Computed values

At the r2SCAN level, InGaAlSb3 [Cm] shows a harmonic average of the effective mass of holes over crystal directions of 0.104 m₀.
At the LAK level, ordered In0.5Ga0.5P [Pmn2_1] shows a harmonic average of the effective mass of holes over crystal directions of 0.263 m₀.
At the PBEsol+D3(BJ) level, ordered In0.5Ga0.5Se [P-6m2] (+1.6% biaxial strain in (0001), no Poisson relaxation) shows a harmonic average of the effective mass of holes over crystal directions of 0.134 m₀.
At the PBE+D3(BJ) level, ZrPtS4 [P2/m] (under biaxial strain of -3% in the (100) plane) shows a harmonic average of the effective mass of holes over crystal directions of 0.542 m₀, an E_strained − E_unstrained of 16.79 meV per atom and a ⟨σ∥⟩ (tension positive) of -4.694 GPa.
At the r2SCAN level, In3PAs2 [I-4m2] shows a harmonic average of the effective mass of holes over crystal directions of 0.077 m₀.
According to PBE+D3(BJ), HfZrCl8 [P-1] (-2.4% biaxial strain in the (100) plane) (remark: doubtful) has a harmonic average of the effective mass of holes over crystal directions of 1.653 m₀.
According to PBEsol, ordered LiInSe0.5S1.5 [C2] has a harmonic average of the effective mass of holes over crystal directions of 0.547 m₀, a Hill shear modulus of 15.50 GPa, a Young's modulus (Voigt–Reuss–Hill average) of 40.90 GPa, a ν (Hill average) of 0.320 and a longitudinal sound speed in the polycrystalline material of 3.951 km s⁻¹.
According to PBEsol, SnO2 (tin(IV) oxide) [P6_222] (remark: doubtful) has a harmonic average of the effective mass of holes over crystal directions of 6.293 m₀.
At the r2SCAN level, BaSrHfZrO6 [P2/m] (at 2 GPa) shows a harmonic average of the effective mass of holes over crystal directions of 1.269 m₀.
According to PBEsol, Cd5SnS2Se4 [P3m1] (remark: doubtful) has a harmonic average of the effective mass of holes over crystal directions of 1.339 m₀.
At the GLLB-SC level, defect chalcopyrite mercury selenogallate (under biaxial strain of -2% in the (110) plane) shows a harmonic average of the effective mass of holes over crystal directions of 0.289 m₀.
At the vdW-DF2 level, ScAl3N4 [Cm] (-1% biaxial strain in the (100) plane) shows a harmonic average of the effective mass of holes over crystal directions of 3.247 m₀.
According to r2SCAN+rVV10, Sn3SSe5 [P3m1] has a harmonic average of the effective mass of holes over crystal directions of 0.671 m₀.
At the PBEsol level, CsSnClI2 [Pmmm] shows a harmonic average of the effective mass of holes over crystal directions of 0.323 m₀, a Hill shear modulus of 7.36 GPa, a Young's modulus (Voigt–Reuss–Hill average) of 19.53 GPa, a ν (Hill average) of 0.327 and a longitudinal sound speed in the polycrystalline material of 2.544 km s⁻¹.
According to PBE, thortveitite (Sc2Si2O7) [C2/m] (+2% biaxial strain in the (001) plane, other dimensions held) (remark: doubtful) has a harmonic average of the effective mass of holes over crystal directions of 2.117 m₀.
According to PBE, ordered Ge0.7Si0.3 [R3m] (at 1 GPa) has a harmonic average of the effective mass of holes over crystal directions of 0.081 m₀.
According to revPBE, ordered Cd0.25Hg0.25Zn0.5S [P3m1] has a harmonic average of the effective mass of holes over crystal directions of 0.361 m₀.
According to r2SCAN, Na2O [Pnma] (+1% uniaxial strain along [100]) (remark: doubtful) has a harmonic average of the effective mass of holes over crystal directions of 1.299 m₀.
At the PBEsol level, MgGeO3 [Cm] (+1% uniaxial strain along [100], other dimensions held) (remark: doubtful: the gap is so narrow that the bands may be inverted) shows a harmonic average of the effective mass of holes over crystal directions of 3.863 m₀.
At the r2SCAN+D3(BJ) level, In3Ga3S2Se4 [Cm] (-3% uniaxial strain along [100]) shows a harmonic average of the effective mass of holes over crystal directions of 0.279 m₀, an E_strained − E_unstrained of 2.370 meV per atom and a σ (uniaxial, tension positive) of -0.948 GPa.
At the PBE level, ordered PbHf0.5Ti0.5O3 [Pmm2] (remark: doubtful) shows a harmonic average of the effective mass of holes over crystal directions of 0.495 m₀.
At the PBE level, Sr3CdF8 [Pm-3m] shows a harmonic average of the effective mass of holes over crystal directions of 3.872 m₀, a Hill shear modulus of 27.05 GPa, a Young's modulus (Voigt–Reuss–Hill average) of 72.08 GPa, a C11 of 125.1 GPa and a C12 of 44.74 GPa.
According to LDA, ordered Ga0.5Al0.5N [Cm] (-0.5% uniaxial deformation along [010]) has a harmonic average of the effective mass of holes over crystal directions of 0.623 m₀.
At the PBE level, ordered Ge0.125Si0.875C [R3m] (-1% uniaxial deformation along [0001]) shows a harmonic average of the effective mass of holes over crystal directions of 0.646 m₀, an E_strained − E_unstrained of 1.749 meV per atom and a σ (uniaxial, tension positive) of -5.174 GPa.